First-principles data

1. Sn₂GeSSe₅ [#156]: rVV10 formation energy -0.23 eV/atom
2. full-Heusler TaFe₂Al, +1.6% biaxial strain in the (110) plane: r2SCAN computed band gap 0.58 eV